HSE06-D3//r2SCAN+rVV10 gives aniline adsorbed on fluorinated hexagonal La2O3(0001), with 15.0 F per nm² (molecular adsorption, coverage 0.83 nm⁻²) (remark: not checked against measurements; one of several forms of this termination; the surface is metastable, as it has a lower form) an adsorption energy, negative when adsorption is favourable of -1.35 eV.

RPBE-D3//r2SCAN+rVV10 predicts that TaCl5 adsorbed on hydroxylated β-Ga2O3(010), with 5.8 terminal OH and 5.8 bridging OH per nm² (coverage 0.73 per nm², intact) (remark: not checked against measurements; a bond of the surface opens) has an adsorption energy, negative when adsorption is favourable of -1.75 eV.

rev-vdW-DF2 predicts that Al(CH3CH(CH2)CH3)3 adsorbed on Al-terminated RuAl(100) precovered with 1.9 tmm per nm² (1.61 nm² cell, tmm: trimethylenemethane) (remark: this method missed its lab check on clean surfaces) has a surface binding energy of the adsorbate, E_b (negative if bound) of -0.93 eV.

HSE06-D3//r2SCAN+rVV10 predicts that trisilylamine adsorbed on chlorinated rutile TiO2(110), with 2.6 terminal Cl and 2.6 bridging Cl per nm² (coverage 0.87 per nm², intact) (remark: not checked against measurements; depends on the slab's thickness; at best metastable, as a reacted form is lower in r2SCAN+rVV10) has an adsorption energy, negative when adsorption is favourable of -1.26 eV.

r2SCAN+rVV10 predicts that Ru(acac)3 adsorbed on Si0.5Ge0.5(100)-(2×1), with one H on each dimer atom (coverage 0.41 per nm², intact) (remark: not checked against measurements; one random arrangement of the alloy) has an adsorption energy, negative when adsorption is favourable of -0.68 eV.

RPBE//rev-vdW-DF2 predicts that MoCp2Cl2 adsorbed on Mo(110) precovered with 9.1 CO per nm² (surface cell area 1.75 nm²) (remark: the same calculation in rev-vdW-DF2 missed its lab check on clean surfaces; an adsorbed state may be short-lived) has a surface binding energy of the adsorbate, E_b (negative if bound) of 0.62 eV.

optB88-vdW//rev-vdW-DF2 predicts that Al(CH3CH(CH2)CH3)3 adsorbed on Al/Sc-terminated Al3Sc(111) precovered with 2.5 (Cp) per nm² (2.03 nm² cell) (remark: the same calculation in rev-vdW-DF2 missed its lab check on clean surfaces) has a surface binding energy of the adsorbate, E_b (negative if bound) of -1.49 eV.

rev-vdW-DF2 gives MoO₂Cl₂ on the CH₃-modified Mo₃Si(110) slab (silicon termination, initial CH₃ surface density 7.4 per nm²) (surface cell area 1.35 nm²) (remark: this method missed its lab check on clean surfaces; the surface itself rearranges; the layer rearranges into a higher form than its reference, and a lower one may exist; the layer has a lower arrangement that the search missed) a surface binding energy of the adsorbate, E_b (negative if bound) of -1.26 eV.

rev-vdW-DF2 predicts that SiH₂Br₂ adsorbed on the (110) facet of Mo₅Si₃ with Si as the terminating layer (remark: this method missed its lab check) has a surface binding energy of the adsorbate, E_b (negative if bound) of -1.48 eV and a formation energy relative to HBr(g), SiH₄(g) and H₂(g) of -3.00 eV.

optB88-vdW//rev-vdW-DF2 gives a TiCl₄ adsorbate on Al-terminated Al₃Ti(110) bearing 10.0 Cl atoms nm⁻² (surface cell area 1.4 nm²) (remark: the same calculation in rev-vdW-DF2 missed its lab check on clean surfaces; the surface itself rearranges; an adsorbed state may be short-lived; the layer has a lower arrangement that the search missed; may include a further rebuilding of the surface) a surface binding energy of the adsorbate, E_b (negative if bound) of -0.55 eV.

rev-vdW-DF2 gives a SiH₃Cl adsorbate on Si-terminated NbSi₂(101̄2) bearing 16.9 Nb atoms nm⁻² (surface cell area 1.53 nm²) (remark: this method missed its lab check on clean surfaces; an adsorbed state may be short-lived; it may split as it lands; the layer has a lower arrangement that the search missed; the layer is metastable) a surface binding energy of the adsorbate, E_b (negative if bound) of -2.45 eV.

r2SCAN+rVV10//rev-vdW-DF2 predicts that atomic F adsorbed on Si-terminated tetragonal WSi2(112) precovered with 4.8 Cl per nm² (1.24 nm² cell) (remark: the same calculation in rev-vdW-DF2 missed its lab check on clean surfaces; the surface itself rearranges; the layer rearranges into a higher form than its reference, and a lower one may exist) has a surface binding energy of the adsorbate, E_b (negative if bound) of -4.88 eV and a weakening of adsorption relative to the clean surface (positive if weaker) of 0.73 eV.

RPBE//rev-vdW-DF2 predicts that CH₃C(CH₂)OH* on Ir(100) (remark: the same calculation in rev-vdW-DF2 missed its lab check) has a surface binding energy of the adsorbate, E_b (negative if bound) of -0.61 eV and a formation energy relative to CH₄(g), H₂O(g) and H₂(g) of 3.11 eV.

r2SCAN+rVV10//rev-vdW-DF2 gives atomic Cl adsorbed on Si-terminated PtSi(011) (axes b < a < c) precovered with 5.1 F per nm² (surface cell area 1.58 nm²) (remark: the same calculation in rev-vdW-DF2 missed its lab check on clean surfaces; the surface itself rearranges; the layer rearranges into a higher form than its reference, and a lower one may exist) a surface binding energy of the adsorbate, E_b (negative if bound) of -2.92 eV and a weakening of adsorption relative to the clean surface (positive if weaker) of 1.09 eV.

rev-vdW-DF2//r2SCAN+rVV10 predicts that SiH₂Cl₂ adsorbed on graphite(0001) (molecular adsorption, coverage 0.77 nm⁻²) (remark: not checked against measurements) has an adsorption energy, negative when adsorption is favourable of -0.35 eV.

r2SCAN+rVV10//rev-vdW-DF2 predicts that SiH2I2 adsorbed on Si-terminated NiSi2(111) precovered with 7.8 Cl per nm² (1.15 nm² cell) (remark: the same calculation in rev-vdW-DF2 missed its lab check on clean surfaces) has a surface binding energy of the adsorbate, E_b (negative if bound) of -0.35 eV and a weakening of adsorption relative to the clean surface (positive if weaker) of 0.19 eV.

r2SCAN+rVV10//rev-vdW-DF2 gives Ru(dmpd)2 adsorbed on Ru(10-15) precovered with 1.2 dmpd per nm² (1.69 nm² cell, dmpd: 2,4-dimethylpentadienyl) (remark: the same calculation in rev-vdW-DF2 missed its lab check on clean surfaces; an adsorbed state may be short-lived) a surface binding energy of the adsorbate, E_b (negative if bound) of -3.63 eV and a weakening of adsorption relative to the clean surface (positive if weaker) of 1.71 eV.

rev-vdW-DF2//r2SCAN+rVV10 gives CH₄ on the α-Al₂O₃(11̄02) facet, hydroxylated with 4.1 terminal and 4.1 bridging OH per nm² (molecular adsorption, coverage 0.82 nm⁻²) (remark: not checked against measurements) an adsorption energy, negative when adsorption is favourable of -0.17 eV.

ωB97M-V//r2SCAN+rVV10 gives adsorbed CO on amorphous Ta₂O₅ at an OH coverage of 4.7 groups per nm² (molecular adsorption, coverage 0.79 nm⁻²) (remark: not checked against measurements; one small patch, and a learned potential made the glass; the surface is metastable, as it has a lower form) an adsorption energy, negative when adsorption is favourable of -0.35 eV.

rev-vdW-DF2//r2SCAN+rVV10 predicts that ZrCl4 adsorbed on a free monolayer of MoSe2 (coverage 0.66 per nm², intact) (remark: not checked against measurements) has an adsorption energy, negative when adsorption is favourable of -0.42 eV.

ωB97M-V//r2SCAN+rVV10 predicts that Zr(NMe2)4 adsorbed on bare In0.5Ga0.5As(110) (molecular adsorption, coverage 0.51 nm⁻²) (remark: the same calculation in r2SCAN+rVV10 missed its lab check; the alloy is an ordered stand-in) has an adsorption energy, negative when adsorption is favourable of -2.33 eV.

optB88-vdW//rev-vdW-DF2 gives SiH₃Cl on Co/Si-terminated CoSi(100) with 8.5 preadsorbed Cl atoms/nm² (surface cell area 1.17 nm²) (remark: the same calculation in rev-vdW-DF2 missed its lab check on clean surfaces; the surface itself rearranges; an adsorbed state may be short-lived) a surface binding energy of the adsorbate, E_b (negative if bound) of -0.37 eV.

rev-vdW-DF2//r2SCAN+rVV10 gives Hf(NMe2)4 adsorbed on hydroxylated monoclinic ZrO2(-111), with 2.3 terminal OH, 2.3 bridging OH and 2.3 H2O per nm² (molecular adsorption, coverage 0.75 nm⁻²) (remark: not checked against measurements; partly dissociated, with a bond stretched by over 18%; at best metastable, as a reacted form is lower in r2SCAN+rVV10; a bond of the surface opens) an adsorption energy, negative when adsorption is favourable of -1.11 eV.

vdW-DF2 predicts that Mo(CO)₆ on unpassivated, bare Ti(0001) (molecular adsorption, coverage 0.84 nm⁻²) (remark: the same calculation in r2SCAN+rVV10 missed its lab check; at best metastable, as a reacted form is lower in r2SCAN+rVV10) has an adsorption energy, negative when adsorption is favourable of -8.13 eV.

RPBE-D3//r2SCAN+rVV10 predicts that acetic acid adsorbed on bare tetragonal SrTiO3(001), SrO-ended (coverage 0.83 per nm², intact) (remark: the real surface's reconstruction is left out; at best metastable, as a reacted form is lower in r2SCAN+rVV10) has an adsorption energy, negative when adsorption is favourable of -1.49 eV.

optB88-vdW//rev-vdW-DF2 predicts that single Cl atom on CoAl(110) (Al/Co termination) with 5.5 preadsorbed C₂H₅ per nm² (surface cell area 0.91 nm²) (remark: the same calculation in rev-vdW-DF2 missed its lab check on clean surfaces; the layer rearranges into a higher form than its reference, and a lower one may exist; the search may have missed a lower arrangement of the layer) has a surface binding energy of the adsorbate, E_b (negative if bound) of -3.51 eV and a weakening of adsorption relative to the clean surface (positive if weaker) of 0.24 eV.

RPBE-D3//r2SCAN+rVV10 gives InMe3 adsorbed on bare monoclinic WO3(001) (molecular adsorption, coverage 0.92 nm⁻²) (remark: not checked against measurements; partly dissociated, with a bond stretched by over 18%; at best metastable, as a reacted form is lower in r2SCAN+rVV10) an adsorption energy, negative when adsorption is favourable of -0.42 eV.

RPBE//rev-vdW-DF2 gives AlI₃ on the Al/Ni-terminated (110) facet of NiAl after preadsorption of 3.7 Cp rings per nm² (surface cell area 1.64 nm²) (remark: the same calculation in rev-vdW-DF2 missed its lab check on clean surfaces; an adsorbed state may be short-lived; it may split as it lands) a surface binding energy of the adsorbate, E_b (negative if bound) of -0.34 eV.

rev-vdW-DF2//r2SCAN+rVV10 predicts that W(CO)₆ adsorbed at the a-HfO₂ surface with an F density of 6.7 per nm² (molecular adsorption, coverage 0.84 nm⁻²) (remark: not checked against measurements; one small patch, and a learned potential made the glass; the surface is metastable, as it has a lower form) has an adsorption energy, negative when adsorption is favourable of -0.72 eV.

r2SCAN+rVV10 predicts that pyridine adsorbate on pristine TiC(100) (molecular adsorption, coverage 0.82 nm⁻²) (remark: this method missed its lab check) has an adsorption energy, negative when adsorption is favourable of -1.05 eV.

r2SCAN+rVV10//rev-vdW-DF2 predicts that a H₂ adsorbate on Si-terminated CoSi₂(111) bearing 10.8 H atoms nm⁻² (surface cell area 1.12 nm²) (remark: the same calculation in rev-vdW-DF2 missed its lab check on clean surfaces) has a surface binding energy of the adsorbate, E_b (negative if bound) of -0.05 eV and a weakening of adsorption relative to the clean surface (positive if weaker) of -0.01 eV.

HSE06-D3//r2SCAN+rVV10 predicts that NH2 adsorbed on Si(111), with one OH on each top Si atom (coverage 0.87 per nm², intact) (remark: not checked against measurements; an idealized termination) has an adsorption energy, negative when adsorption is favourable of -1.84 eV.